First-principles data

DFT (PBEsol) predicts that ordered NbW0.25Mo0.75 (I4/mmm) (I4/mmm atomic arrangement with 42% mixed pairs) has a heat of formation of -0.11 eV/atom.
DFT (PBEsol) gives NpTe2 (P4/nmm) a lattice parameter a of 4.359 Å, a unit cell dimension c of 8.613 Å, a density of 9.990 g/cc and an average nearest-neighbor distance of 3.145 Å. In the lab, NpTe2 (P4/nmm) shows a = 4.424, c = 9.004 Å (ZrSiS type).
DFT (r2SCAN) gives Al3Ti2Hf2 (P6/mmm) (ε = +3% along [1-100], all other strain components zero) a computed energy band gap of 0.00 eV.
HSE06+D3(BJ) gives TiZr3S4Se4 (P3m1) a computed minimum vertical band gap of 1.045 eV.
rVV10 predicts that ReV2S4Se2 (P3m1) (at the lattice parameters of Ta2ReS4Se2) has a total magnetic moment per atom of 0.22 Bohr magnetons per atom.
vdW-DF-cx predicts that Au8Mo (I4/mmm) has a density of states N(E) averaged over approximately EF ± 0.2 eV of 0.768 states/eV per atom, a spin polarization P close to the Fermi level of 6.05 % and a highest spin moment of any atom of 1.357 μB.
BEEF-vdW predicts that ordered Zr0.5Ti2.5S4 (Cmmm) (uniaxially strained by +1.5% along [001]) has a density of states N(E) averaged over approximately EF ± 0.4 eV of 0.788 states/eV per atom.
MACE-MPA-0 (machine-learned potential) predicts that ZrB2C (R-3m) has a C44 of 34.11 GPa, a polycrystalline Poisson's ratio ν (Hill average) of 0.331, a longitudinal wave velocity of the polycrystalline aggregate of 8.066 km s⁻¹, a vt (polycrystal) of 4.052 km s⁻¹ and a ΘD (elastic) of 624.1 K.